Computed values

formula; space group; case; method; remark; result
CH3CCH2 adsorbed on Ni/Si-terminated NiSi(111) precovered with 13.0 Si per nm²; -; 1.16 nm² cell; rev-vdW-DF2; -; "net Bader charge on the adsorbate -1.84 e; work function change on adsorption -0.36 eV; highest harmonic wavenumber of the adsorbate 2979 cm-1"
isolated Co_ad on Ru(0001) with a 1/4 ML C adlayer; -; -; transition-state theory on RPBE with r²SCAN+rVV10's prefactor; "not checked against measurements; the added element's arrangement is assumed"; "rate per path of hopping in the easiest direction (25 °C) 87 s⁻¹; rate per path of hopping in the easiest direction (100 °C) 12000 s⁻¹; rate per path of hopping in the easiest direction (250 °C) 3.4e+06 s⁻¹; rate per path of hopping in the easiest direction (400 °C) 7.9e+07 s⁻¹"
α-titanium; P6_3/mmc; copper–vacancy pair moving on the titanium sublattice, path: the lowest for long-range travel within one plane; r²SCAN; -; migration barrier 0.99 eV
gas-phase ion-pair formation e⁻ + Al(EtCp) → Al⁺ + EtCp⁻ + e⁻; -; -; B2GP-PLYP-D3(BJ)//ωB97X-D3(BJ); not checked against measurements; thermochemical threshold energy at 0 K 8.08 eV
flat (211) face of NiAl in the CsCl structure, with no adatoms or overlayer; -; p(1×1) cell; r²SCAN + Boltzmann transport; this method missed its lab check on pure metals; "diffuseness 1 - p of electron scattering (share of drift momentum lost, 0 if specular) 0.816; added resistivity times thickness per surface of a thick film (averaged over current directions) 11.73 μΩ cm nm; added resistivity times thickness per surface of a thick film (current along [01-1]) 9.33 μΩ cm nm; added resistivity times thickness per surface of a thick film (current along [1-1-1]) 14.12 μΩ cm nm; diffuseness 1 - p of electron scattering (share of drift momentum lost, 0 if specular) (before relaxation) 0.822; added resistivity times thickness per surface of a thick film (if it were fully diffuse) 14.39 μΩ cm nm"
Cu(100), with half a layer of Cl in fourfold hollows (c(2×2)); -; -; r²SCAN on r²SCAN+rVV10 geometries; -; work function 5.37 eV
gas-phase reaction SiCl3OCH(CH2N(CH3)2)(CH3) → CH3N(CH3)CH2C(CH3)O + SiHCl3; -; -; rev-vdW-DF2//PBE0-D3(BJ); the same calculation in ωB97M-V missed its lab check on main-group barriers; activation enthalpy at 298 K (one step) 221.8 kJ/mol
aqueous cleavage of the In-O bond of In(OH)2(H2O)-OZn(OH)(H2O)2 (a cluster model of an oxide of In, Ga, Zn or Sn, such as IGZO or ITO) by oxalic acid; -; explicit solvation by 3 extra H2O, etchant conc. 1 M, alternate mechanism to the lowest found, via initial addition of the new ligand to the metal; ωB97M-V/SMD//B3LYP-D4; "this method missed its lab check; the metal has fewer neighbors than in many solids, so may react far more easily than its film; the metal may hold too few waters; ωB97M-V's barriers on metals are below measured ones; forms with a further bridge, which can be much lower, were left out"; Gibbs energy barrier at 25 °C (largest rise from the reactants or any minimum reached first) 48.0 kJ/mol